Calculated properties

## ordered Sn0.25Si0.75 (P3m1, No. 156), substitutional As on the Si site (site 3 of 9), 1 in 27
PBEsol results
near-Fermi-level density of states (DOS, window half-width ≈ 0.4 eV): 0.192 states/eV per atom

## Gd6FeBi2 (P-62m), Sb substituting for Bi, 1 in 6
PBEsol+DMFT results
max. long-lived d moment (PM state): 0.608 Bohr magnetons
maximum equal-time d-shell moment: 1.964 Bohr magnetons

## Ta4VSi (Amm2)
PET-OMat-S (machine-learned potential) results
ΔH_f: -0.14 eV atom⁻¹

## ordered NbAs0.25P0.75 (Cm, No. 8), neutral vacant Nb site (site 1 of 8), 32-atom cell, from the pure elements
r2SCAN results
ΔE_f: 4.32 eV

## Zr3Ti3GeSi2 (P-62m)
HSE06 results
remark: doubtful: it includes the strain energy of another functional's geometry
ΔH_f: -0.85 eV atom⁻¹

## SrIrNiZn (R3m, No. 160), (11-20) facet, 8.4 Å film
SevenNet-0 (machine-learned potential) results
surface energy per unit area: 1.27 J/m^2

## MnFe3Co2 (Cmmm, No. 65), (010) facet, 11.9 Å film
PBEsol results
near-Fermi-level density of states (DOS, window half-width ≈ 0.2 eV): 1.059 states/eV per atom
degree of spin polarisation around E_F: 20.16 %
largest single-site spin moment (m_max): 2.806 Bohr magnetons

## Y2Co2Ga (P4/mbm, No. 127), neutral antisite Co on the Ga sublattice, 30-atom cell
BEEF-vdW results
remark: doubtful
near-Fermi-level density of states (DOS, window half-width ≈ 0.4 eV): 0.981 states/eV per atom
degree of spin polarisation around E_F: 3.27 %
net magnetic moment of the simulation cell (spin only): 1.047 Bohr magnetons
largest single-site spin moment (m_max): 1.719 Bohr magnetons

## Mg3Nb6O11 (P-3m1), Ba substituting for Mg (6-fold site), 1 in 6
HSE06 results
calculated widest gap in the density of states around E_F: 1.527 eV
calculated energy separation between the highest filled and lowest empty states: 1.527 eV

## monoclinic Cu2SiS3 (Cc, No. 9), substitutional Mo on the Si site, 1 in 6
LDA results
net magnetic moment of the simulation cell (spin only): 2 Bohr magnetons
largest single-site spin moment (m_max): 1.468 Bohr magnetons

## ordered InAs0.4Sb0.6 (Cm, No. 8), neutral antisite In on the Sb sublattice (site 1 of 2), 30-atom cell, from the pure elements
PBEsol results
ΔE_f: 1.41 eV

## InBPAs (Pmm2, No. 25), neutral vacant B site, 32-atom cell
r2SCAN results
mean radial shift ⟨Δr⟩ of the defect's first neighbours (negative if inward): 0.056 Å
largest host-atom relaxation distance: 0.260 Å

## RaHfO3 (Pm-3m), neutral Ra vacancy, 35-atom cell
r2SCAN results
calculated widest gap in the density of states around E_F: 4.253 eV
calculated energy separation between the highest filled and lowest empty states: 0.000 eV

## Sb2S2Te (R-3m)
r2SCAN+D4 results
hole eff. mass (directional harmonic avg.): 0.447 m_e

## PdGeTe (P213, No. 198), neutral antisite Ge on the Te sublattice, 24-atom cell, from the pure elements
PBEsol results
ΔE_f: 0.80 eV

## Cd4Hg3S6Se (R3m, No. 160), neutral vacant Cd site (site 2 of 4), 42-atom cell, from the pure elements
r2SCAN results
ΔE_f: 4.38 eV

## beta-InSe (P63/mmc), sheet, 2 layers
LDA results
m_e*: 0.14 m_e

## Li2Mn3Te4 (Cm, No. 8)
PBEsol results
near-Fermi-level density of states (DOS, window half-width ≈ 0.4 eV): 0.520 states/eV per atom
degree of spin polarisation around E_F: -22.18 %
largest single-site spin moment (m_max): 4.064 Bohr magnetons

## Hf2TiS5Se (Cm, No. 8), ultrathin sheet, 1 layer
HISS results
calculated bandgap: 1.69 eV

## InAlPSb (P3m1, No. 156), (11-20) facet, 6.3 Å film
r2SCAN results
calculated bandgap: 0.91 eV

## Mn2FeAl3 (P4/mmm, No. 123), (101) facet, 5.4 Å film
PBEsol+SOC results
net spin moment: 1.15 μB/atom

## Ga2O3 (P63/mmc), neutral O vacancy (4-fold site), 40-atom cell, O-rich
r2SCAN results
ΔE_f: 4.81 eV

## RaAg2SnS4 (I222, No. 23)
PBEsol results
speed of sound (shear waves, polycrystal): 1.618 km s⁻¹
elastic Debye temperature θ_D: 184.0 K

## AuSn4Sb (C2/c, No. 15)
PET-OMAD-S (machine-learned potential) results
atomic volume: 25.7 Å³/atom